Within DFT-PBEsol, the band of the torsion of OH bonded to Si (one mode per cell) at the reacting site after the step O-H* + Hf(MeCp)2Me(OMe) → O-Hf(MeCp)Me(OMe)* + MeCpH on hydroxylated α-cristobalite SiO2(101) (single silanols, 4.9 OH/nm²) (1.6 nm² cell) (remark: not checked against measurements; the product may have lower forms) is found to have an infrared intensity (per cell, field normal to the surface) of 8.0 km/mol.